Computed values

Calculations on N_O (5-fold site) in monoclinic Sr₂ScNbO₆ in C2/m, No. 12 (1 in 24) with r²SCAN+D3(BJ) yield a total spin magnetic moment of the cell of 1 Bohr magnetons and a maximum local spin moment of 0.664 Bohr magnetons.

With HSE06, we obtain for K_Sr in tetragonal Sr₂FeReO₆ in I4/m, No. 87 (1 in 6) (remark: doubtful) a total spin magnetic moment of the cell of 10 Bohr magnetons and a maximum local spin moment of 4.095 Bohr magnetons.

Calculations on Sb_Te in orthorhombic SrLaAgSTe₂ in Cmcm, No. 63 (1 in 12) with mBEEF (remark: doubtful) yield a total spin magnetic moment of the cell of 0.999 Bohr magnetons and a maximum local spin moment of 0.206 Bohr magnetons.

Calculations on As_Sn (2-fold site) in orthorhombic CaSn₂O₄ in Imma, No. 74 (25% As) with LDA yield a total spin magnetic moment of the cell of 1 Bohr magnetons and a maximum local spin moment of 0.760 Bohr magnetons.